{"formula": "bare cubic TaN(100), distorted", "case": "surface Ta atom (bonded to 5 N, and to Br of the adsorbate; 0.5 Å below the adsorbate-free surface's top heavy atom; one of 2 alike) beside reacted Br2 (split into 2 × Br (on Ta)), coverage 0.65 per nm²", "xc": "r²SCAN ΔSCF on r²SCAN+rVV10 geometries", "remark": "its lab check passed, but had no case like this; the thin slab distorts; the surface is metastable, as it has a lower form; the slab is probably too thin, so it may be 0.4 eV off; other products may be lower", "Ta 4f7/2 core-level shift with respect to the substrate line [eV]": -0.02, "initial-state component of the Ta 4f7/2 binding energy shift with respect to the substrate line [eV]": -0.12, "final-state relaxation term in BE(Ta 4f7/2) − BE(substrate Ta 4f7/2) [eV]": 0.10}